r²SCAN run on MgCd₂S₃ (P3m1) finished: theoretical electronic band gap = 2.05 eV